clean molybdenum (110) versus OH-terminated amorphous SiO2 (4.1 OH/nm²), initial uptake of Mo(CO)6 after the inhibitor HCOOH (100 Pa; a layer with a one-molecule gap in each cell wherever it stays), precursor at 10 Pa by transition-state theory on r2SCAN+rVV10 (no better than guessing on published processes) (remark: this method missed its lab check on sticking probabilities; first steps on ideal surfaces, not a film's selectivity; one patch of a glass that a learned potential made; the slab has a lower form; this approach missed its lab check on selectivity; uptake on SiO2 is rough) => log10 of the uptake rate on Mo(110) over that on SiO2 (150 °C) -1.9, log10 of the uptake rate on Mo(110) over that on SiO2 (250 °C) -2.1